DFT results

formula; symmetry; system; functional; result
USb2O6; No. 12; -; mTASK; calculated band gap 1.65 eV
ordered CaSi0.5Ge0.5O3; No. 166; 2/2 superlattice; r2SCAN; electron band mass 0.32 m_e